With PET-OMAD-S (machine-learned potential), we obtain for RbAlPH (space group P6₃mc) (+3% equibiaxial strain in (0001), other strain components zero) an elastic strain energy of 12.89 meV atom⁻¹ and a ⟨σ_∥⟩ (tension positive) of 3.056 GPa.

Calculations on ordered MgSe₀.₅Te₀.₅ (space group R3̄m) with DD-RSH-CAM yield a computed direct band gap of 2.113 eV.

With r2SCAN meta-GGA, we obtain for TiTaCN (space group P31m) (in the VTaCN lattice) a density of states within about 0.4 eV of the Fermi energy of 0.380 states/eV per atom.

With BEEF-vdW, we obtain for Y₂ScRh₃ intermetallic (space group P4/mmm) a density of states within about 0.2 eV of the Fermi energy of 0.498 states/eV per atom.